{"formula": "ordered Ge0.5Si0.5O2(100) surface", "sg": "Cmmm", "case": "15.2 Å thick", "xc": "SCAN", "E_vac − E_CBM [eV]": 4.91}